Calculated properties

With HSE06, we obtain for Rb2TeSeS [Cm] a calculated least direct gap of 1.62 eV. Calculations on TiCaF6 [R-3] with HSE06 yield a calculated band gap of 7.25 eV.